Simulation summary

Compound  Case  Theory  Remark  E_seg,min (from a bulk Ag substitutional site, negative if bound) [eV]
S at the Σ9 (221)[1-10] symmetric tilt grain boundary in fcc Ag  one solute atom per 0.76 nm²  r²SCAN  this method missed its lab check  -0.38